gas-phase reaction Hf(NiPr2)(OMe)3 → Hf(OMe)3 + NiPr2 by a collision-limit estimate on r²SCAN-D4//PBE0-D3(BJ) (remark: not checked against measurements) -> log10 of an upper bound on the high-pressure rate constant in s⁻¹ at 200 °C -16.5, log10 of an upper bound on the high-pressure rate constant in s⁻¹ at 300 °C -9.8, log10 of an upper bound on the high-pressure rate constant in s⁻¹ at 400 °C -5.0
gas-phase reaction InCl2(NCO) → InCl2 + NCO by a collision-limit estimate on ωB97M-V//PBE0-D3(BJ) (remark: not checked against measurements) -> log10 of an upper bound on the high-pressure rate constant in s⁻¹ at 200 °C -19.4, log10 of an upper bound on the high-pressure rate constant in s⁻¹ at 300 °C -12.8, log10 of an upper bound on the high-pressure rate constant in s⁻¹ at 400 °C -8.2
gas-phase reaction SeCl(NCO) → SeCl + NCO by a collision-limit estimate on ωB97M(2)//PBE0-D3(BJ) (remark: not checked against measurements) -> log10 of an upper bound on the high-pressure rate constant in s⁻¹ at 200 °C -10.6, log10 of an upper bound on the high-pressure rate constant in s⁻¹ at 300 °C -5.8, log10 of an upper bound on the high-pressure rate constant in s⁻¹ at 400 °C -2.4
gas-phase reaction Si(vinyl)F3 → SiF3 + vinyl by a collision-limit estimate on r²SCAN-D4//PBE0-D3(BJ) (remark: not checked against measurements) -> log10 of an upper bound on the high-pressure rate constant in s⁻¹ at 200 °C -27.1, log10 of an upper bound on the high-pressure rate constant in s⁻¹ at 300 °C -19.0, log10 of an upper bound on the high-pressure rate constant in s⁻¹ at 400 °C -13.4
gas-phase reaction W(CO)5(NMe3) → W(CO)4(NMe3) + CO by a collision-limit estimate on ωB97M(2)//PBE0-D3(BJ) (remark: not checked against measurements) -> log10 of an upper bound on the high-pressure rate constant in s⁻¹ at 200 °C 0.4, log10 of an upper bound on the high-pressure rate constant in s⁻¹ at 300 °C 3.7, log10 of an upper bound on the high-pressure rate constant in s⁻¹ at 400 °C 6.0
gas-phase reaction RhCp(CO)(PF3) → RhCp(PF3) + CO by a collision-limit estimate on ωB97M(2)//PBE0-D3(BJ) (remark: not checked against measurements; a ground state's spin is unsure) -> log10 of an upper bound on the high-pressure rate constant in s⁻¹ at 200 °C -8.8, log10 of an upper bound on the high-pressure rate constant in s⁻¹ at 300 °C -4.1, log10 of an upper bound on the high-pressure rate constant in s⁻¹ at 400 °C -0.8
gas-phase reaction [MoCp(CO)3]2 → 2 MoCp(CO)3 by a collision-limit estimate on r²SCAN-D4//PBE0-D3(BJ) (remark: not checked against measurements) -> log10 of an upper bound on the high-pressure rate constant in s⁻¹ at 200 °C 3.7, log10 of an upper bound on the high-pressure rate constant in s⁻¹ at 300 °C 6.8, log10 of an upper bound on the high-pressure rate constant in s⁻¹ at 400 °C 9.0
gas-phase reaction [GeBr2]2 → 2 GeBr2 by a collision-limit estimate on CCSD(T)//PBE0-D3(BJ) (remark: not checked against measurements) -> log10 of an upper bound on the high-pressure rate constant in s⁻¹ at 200 °C 10.1, log10 of an upper bound on the high-pressure rate constant in s⁻¹ at 300 °C 11.6, log10 of an upper bound on the high-pressure rate constant in s⁻¹ at 400 °C 12.7
gas-phase reaction [Sn(NH2)2]2 → 2 Sn(NH2)2 by a collision-limit estimate on CCSD(T)//PBE0-D3(BJ) (remark: not checked against measurements) -> log10 of an upper bound on the high-pressure rate constant in s⁻¹ at 200 °C 3.9, log10 of an upper bound on the high-pressure rate constant in s⁻¹ at 300 °C 6.7, log10 of an upper bound on the high-pressure rate constant in s⁻¹ at 400 °C 8.6
gas-phase reaction Pt(allyl)2 → Pt(allyl) + allyl by a collision-limit estimate on CCSD(T)//PBE0-D3(BJ) (remark: not checked against measurements; the program warned about an electronic state) -> log10 of an upper bound on the high-pressure rate constant in s⁻¹ at 200 °C -22.9, log10 of an upper bound on the high-pressure rate constant in s⁻¹ at 300 °C -15.2, log10 of an upper bound on the high-pressure rate constant in s⁻¹ at 400 °C -9.9
gas-phase reaction SiH3(iPr) → SiH3 + iPr by a collision-limit estimate on ωB97M(2)//PBE0-D3(BJ) (remark: not checked against measurements) -> log10 of an upper bound on the high-pressure rate constant in s⁻¹ at 200 °C -19.0, log10 of an upper bound on the high-pressure rate constant in s⁻¹ at 300 °C -12.4, log10 of an upper bound on the high-pressure rate constant in s⁻¹ at 400 °C -7.8
gas-phase reaction Y(OMe)3 → Y(OMe)2 + OMe by a collision-limit estimate on PBE0-D3(BJ) (remark: not checked against measurements) -> log10 of an upper bound on the high-pressure rate constant in s⁻¹ at 200 °C -30.3, log10 of an upper bound on the high-pressure rate constant in s⁻¹ at 300 °C -21.9, log10 of an upper bound on the high-pressure rate constant in s⁻¹ at 400 °C -16.0